DFT results

## hexagonal intermetallic Zr2AgZn6 (P6/mmm, No. 191), neutral antisite zirconium on the zinc sublattice (Zr_Zn), 27-site supercell
v2-sregTM results
density of electronic states g(E) within roughly 0.4 eV on either side of the Fermi level: 0.540 states/eV per atom

## C54 TiSi2 (Fddd), Ru substituting for Si, 1 in 24
r2SCAN results
density of electronic states g(E) within roughly 0.4 eV on either side of the Fermi level: 0.396 states/eV per atom

## tetragonal intermetallic NiCu6Zn (P4/mmm, No. 123), neutral missing nickel atom (v_Ni), 32-site supercell
vdW-DF3-opt1 results
density of electronic states g(E) within roughly 0.4 eV on either side of the Fermi level: 0.380 states/eV per atom

## Si3CGe2 (Cm), neutral Si vacancy (site 3 of 3), 36-atom cell
LDA results
density of electronic states g(E) within roughly 0.4 eV on either side of the Fermi level: 0.172 states/eV per atom

## tetragonal La4InTe3 (lanthanum indium telluride) (I4/mmm, No. 139), zinc dopant on an indium site (Zn_In), 1-in-4 replacement
HSE06 results
density of electronic states g(E) within roughly 0.4 eV on either side of the Fermi level: 0.379 states/eV per atom

## C40 TaSi2
mBEEF results
density of electronic states g(E) within roughly 0.4 eV on either side of the Fermi level: 0.281 states/eV per atom

## orthorhombic intermetallic MgZn6Ga2 (Immm, No. 71), neutral magnesium self-interstitial (Mg_i), 27-site supercell
r2SCAN results
density of electronic states g(E) within roughly 0.4 eV on either side of the Fermi level: 0.262 states/eV per atom

## monoclinic TaSn3S4Se4 (P2/m, No. 10), iodine dopant on a selenium site (I_Se) (next to 3 Sn), 1-in-8 replacement
r2SCAN+D3(BJ) results
density of electronic states g(E) within roughly 0.4 eV on either side of the Fermi level: 0.257 states/eV per atom

## trigonal Sn2AsTe (P-3m1, No. 164), neutral antisite tin on the arsenic sublattice (Sn_As) (site 1 of 2), 36-site supercell
HSE12 results
density of electronic states g(E) within roughly 0.4 eV on either side of the Fermi level: 0.341 states/eV per atom

## rhombohedral In5Ga2As2Sb5 (R3m, No. 160), neutral antisite antimony on the indium sublattice (Sb_In) (site 3 of 5), 42-site supercell
TM results
density of electronic states g(E) within roughly 0.4 eV on either side of the Fermi level: 0.111 states/eV per atom

## trigonal intermetallic LuAgSn (P31m, No. 157), antimony dopant on a tin site (Sb_Sn) (next to 3 Ag and 6 Lu), 1-in-9 replacement
HSE06 results
density of electronic states g(E) within roughly 0.4 eV on either side of the Fermi level: 0.179 states/eV per atom

## tetragonal Sr2IrCoSi2 (strontium iridium cobalt silicide) (P-4m2, No. 115), iron dopant on an iridium site (Fe_Ir), 1-in-4 replacement
HSE06 results
density of electronic states g(E) within roughly 0.4 eV on either side of the Fermi level: 0.434 states/eV per atom

## cubic Ba2DySbS6 (Fm-3m, No. 225)
PBEsol results
density of electronic states g(E) within roughly 0.4 eV on either side of the Fermi level: 0.651 states/eV per atom
spin polarization ratio near the Fermi energy: -71.73 %
maximum site-projected spin moment: 4.719 μB

## rock-salt YS (Fm-3m, No. 225)
BLYP results
density of electronic states g(E) within roughly 0.4 eV on either side of the Fermi level: 0.481 states/eV per atom

## β-MoGe2 (I4/mmm), In substituting for Ge, 1 in 18
r2SCAN+D3(BJ) results
density of electronic states g(E) within roughly 0.4 eV on either side of the Fermi level: 0.251 states/eV per atom

## monoclinic MgAuBiTe3 (magnesium gold bismuth telluride) (P2_1/m, No. 11), cadmium dopant on a magnesium site (Cd_Mg), 1-in-4 replacement
PBEsol+D3(BJ) results
density of electronic states g(E) within roughly 0.4 eV on either side of the Fermi level: 0.234 states/eV per atom

## hexagonal Hf4InC2As (P-6m2, No. 187)
WC results
density of electronic states g(E) within roughly 0.4 eV on either side of the Fermi level: 0.397 states/eV per atom

## tetragonal Ba3LaTi4O12 (barium lanthanum titanium oxide) (P4/mmm, No. 123)
r2SCAN results
density of electronic states g(E) within roughly 0.4 eV on either side of the Fermi level: 0.193 states/eV per atom

## tetragonal intermetallic Mg3La4Ag (P4/mmm, No. 123), indium dopant on a silver site (In_Ag), 1-in-4 replacement
r2SCAN results
density of electronic states g(E) within roughly 0.4 eV on either side of the Fermi level: 1.003 states/eV per atom

## θ-TaN (P-6m2, No. 187), cadmium dopant on a tantalum site (Cd_Ta), 1-in-18 replacement
PBEsol results
density of electronic states g(E) within roughly 0.4 eV on either side of the Fermi level: 0.193 states/eV per atom

## monoclinic La2AgF8 (lanthanum silver fluoride) (C2/m, No. 12), calcium dopant on a lanthanum site (Ca_La), 1-in-6 replacement
HSE06 results
density of electronic states g(E) within roughly 0.4 eV on either side of the Fermi level: 0.160 states/eV per atom

## Ti6O (P-31c), Se substituting for O, 1 in 6
HSE06 results
density of electronic states g(E) within roughly 0.4 eV on either side of the Fermi level: 0.485 states/eV per atom

## tetragonal CaRuIrSi2 (calcium ruthenium iridium silicide) (I-4m2, No. 119), neutral missing calcium atom (v_Ca), 25-site supercell
r2SCAN results
density of electronic states g(E) within roughly 0.4 eV on either side of the Fermi level: 0.384 states/eV per atom

## orthorhombic TaIrSi (tantalum iridium silicide) (Pnma, No. 62), vanadium dopant on a tantalum site, 1-in-8 replacement
r2SCAN results
density of electronic states g(E) within roughly 0.4 eV on either side of the Fermi level: 0.324 states/eV per atom

## B11 TiAu (P4/nmm)
LDA results
density of electronic states g(E) within roughly 0.4 eV on either side of the Fermi level: 0.615 states/eV per atom

## orthorhombic intermetallic PdInPb (Ima2, No. 46)
LAK results
density of electronic states g(E) within roughly 0.4 eV on either side of the Fermi level: 0.407 states/eV per atom

## delta-Sb2Te
v2-sregTM results
density of electronic states g(E) within roughly 0.4 eV on either side of the Fermi level: 0.163 states/eV per atom

## hexagonal Zr5Pb3Te (zirconium lead telluride) (P6_3/mcm, No. 193), neutral missing zirconium atom (v_Zr) (8-fold site), 36-site supercell
HSE06 results
density of electronic states g(E) within roughly 0.4 eV on either side of the Fermi level: 0.450 states/eV per atom

## Fe9CoPt2 (P4/mmm)
r2SCAN results
density of electronic states g(E) within roughly 0.4 eV on either side of the Fermi level: 0.519 states/eV per atom
spin polarization ratio near the Fermi energy: -51.32 %
maximum site-projected spin moment: 3.010 μB

## orthorhombic intermetallic TiCoIr (Imma, No. 74)
vdW-DF2 results
density of electronic states g(E) within roughly 0.4 eV on either side of the Fermi level: 1.406 states/eV per atom

## V3Ir2 (Fmmm)
vdW-DF results
density of electronic states g(E) within roughly 0.4 eV on either side of the Fermi level: 0.937 states/eV per atom

## Cu4BiP10 (R3m), neutral Bi-on-Cu antisite (3-fold site), 30-atom cell
HSE06 results
density of electronic states g(E) within roughly 0.4 eV on either side of the Fermi level: 0.184 states/eV per atom